Task: estimate the HSE06//r²SCAN+rVV10 result for the removal of one surface atom as SiCl3(g) on Si(111), with one H on each top Si atom, after adsorbing 5.2 HCl per nm² (1.15 nm² cell) (remark: not checked against measurements; a rebuilt layer, which a real surface needn't reach; an upper bound).
Answer: removal energy of the most easily removed site found, with surface species providing any ligands 3.01 eV

Task: estimate the B2GP-PLYP-D3(BJ)//ωB97X-D3(BJ) result for the gas-phase dissociative electron attachment e⁻ + SbCl4 → SbCl3 + Cl⁻ (remark: not checked against measurements).
Answer: reaction threshold energy from thermochemistry at 0 K -2.65 eV

Task: estimate the r²SCAN + spin-orbit coupling result for magnesium in I4/mmm, tetragonal (remark: not checked against measurements; the lattice has imaginary phonons at 295 K in one or more functionals).
Answer: ρλ along the a axis at constant λ 8.20 ×10⁻¹⁶ Ω m², ρ₀λ product along c (constant mean free path approximation) 8.16 ×10⁻¹⁶ Ω m² and direction-averaged ρ₀λ product (constant mean free path approximation) 8.19 ×10⁻¹⁶ Ω m²

Task: estimate the RPBE//rev-vdW-DF2 result for CH3C(CH2)(CH3)N(ads) → CH3C(CH3)N(ads) + CH2(ads) on Mo(321).
Answer: reaction barrier measured from the adsorbed reactant 0.67 eV

Task: estimate the transition-state theory on ωB97M(2)//PBE0-D3(BJ) result for the gas-phase reaction Cu(dmap)2 + HF → CuF(dmap) + Hdmap (dmap: 1-dimethylamino-2-propoxo) (remark: not checked against measurements; the saddle lies below the separated products; the reactants first form a complex; the barrier from the reactants' complex may be much higher).
Answer: log10 of the reaction frequency per molecule (s⁻¹) in 100 Pa of co-reactant at 200 °C 4.0, log10 of the reaction frequency per molecule (s⁻¹) in 100 Pa of co-reactant at 300 °C 5.1 and log10 of the reaction frequency per molecule (s⁻¹) in 100 Pa of co-reactant at 400 °C 5.8

Q: What does PBEsol give for La,Ta-codoped polar orthorhombic ZrO2 (Pca2₁) with 6.25% La and 6.25% Ta on the cation sites (stress-free, one quasi-random Zr28La2Ta2O64 cell, uniform polarization reversal with oxygen crossing the cation planes, through Pbcm) (remark: the same calculation in r2SCAN+rVV10 missed its lab check; real films switch at far lower fields)?
A: The E_c (intrinsic, max. path slope, forward) is 14.5 MV/cm and the intrinsic E_c from the steepest slope of the path (backward) is 14.3 MV/cm.

Q: What does ωB97M-V//PBE0-D3(BJ) give for the gas-phase reaction WCl(NH2)5 → W(NH2)5 + Cl?
A: The bond dissociation enthalpy (BDE) at 298 K is 254.2 kJ mol⁻¹, the ΔG_r at 298 K and 1 bar is 209 kJ mol⁻¹, the ΔG_r at 500 K and 1 bar is 178 kJ mol⁻¹ and the ΔG_r at 700 K and 1 bar is 147 kJ mol⁻¹.

Q: What does PBEsol ΔSCF on r²SCAN+rVV10 geometries give for a C atom (in C5H9N2, which has no bond to the surface; bonded to H and 2 N) of reacted 1,3-dimethylimidazol-2-ylidene (turned into C5H9N2 (with H from the slab, with no bond to the surface)) on Si0.5Ge0.5(100)-(2×1), with one H on each dimer atom (coverage 0.82 per nm²) (remark: one random arrangement of the alloy; other products may be lower; a charge-transfer final state, so the main line may lie higher)?
A: The C 1s BE (vs. E_vac of the adsorbate-free surface, one-point calibration to experiment) is 291.15 eV.

Q: What does r²SCAN+rVV10 give for an antiparallel bilayer of WSi2N4 in AbBcBbA CbBaBbC stacking (sites lettered from the bottom, anions in capitals) (remark: not checked against measurements)?
A: The energy relative to AbBcBbA BaAcAaB stacking is 40.43 meV per unit cell.

Task: estimate the DD-r²SCAN result for the Ge-vacancy pair (Ge_Si–V_Si) in β-silicon nitride (in its lowest form at each charge) (remark: the supercell may bias an open shell's anisotropy; not checked against measurements).
Answer: lowest principal value of the elastic dipole tensor for q = -1, E_F = E_VBM (positive = expansive) -5.8 eV, intermediate principal value of the elastic dipole tensor (positive = expansive) for charge state -1, Fermi level at the VBM 7.1 eV and largest principal value of the elastic dipole tensor in charge state -1 with the Fermi level at the VBM (positive for lattice expansion) 10.2 eV

Q: What does PBEsol on HSE06 geometries give for an Y monovacancy (V_Y) in bixbyite yttrium oxide (charge -2, spin 1/2, on the Y site with 6 O at a mean 2.28 Å, about C1 symmetry, nucleus: Y with 6 O at 2.24 to 2.30 Å, 4.37 Å from the atom with the most spin) (remark: this charge is never the stable one)?
A: The Voronoi spin population of the atom is 0.001 electrons.

Q: What does r²SCAN-D4//ωB97X-D3(BJ) give for gaseous FeS⁻ (sextet, anion of: iron monosulfide) (remark: the quartet is spin-contaminated, so the true gap may differ much; a ground state's spin is unsure)?
A: The E_elec(S = 3/2) − E_elec(S = 5/2) is 0.12 eV.

Task: estimate the optB88-vdW//r²SCAN+rVV10 result for the reaction N-H* + SiMe2(NMe2)2 → N-SiMe2(NMe2)* + HNMe2 (SiMe2(NMe2)2 = bis(dimethylamino)dimethylsilane) on AlN(0001) fully covered by NH2 and NH3 in a 3:1 ratio, one per top Al site (1.00 nm² cell) (remark: r2SCAN+rVV10 missed its lab check on barriers; the polar slab has an unscreened field).
Answer: activation energy E_a referenced to the adsorbed state 2.49 eV and E_TS − E(separated reactants) 1.73 eV

Task: estimate the RPBE//rev-vdW-DF2 result for atomic N adsorbed on Si/Ti-terminated C54-TiSi2(131) (axes a < b < c) (remark: the same calculation in rev-vdW-DF2 missed its lab check).
Answer: energy of formation from NH3(g) and H2(g) -0.38 eV

Task: estimate the PBEsol result for B at the Σ7 (321)[-111] symmetric tilt grain boundary in fcc Rh (one solute atom per 0.81 nm²) (remark: only its sign in r2SCAN was checked against measurements).
Answer: free-surface minus interface segregation energy per solute atom (Rice-Wang, negative = embrittling), with the most stable site on either fracture surface 0.28 eV

Task: estimate the rev-vdW-DF2 result for MeSO3H adsorbed on Ru(0001), with a quarter layer of O in hcp hollows (2×2) (coverage 0.99 per nm², intact) (remark: not checked against measurements; at best metastable, as a reacted form is lower in r2SCAN+rVV10).
Answer: adsorption energy, defined as E(adsorbate/surface) − E(surface) − E(free adsorbate) -1.18 eV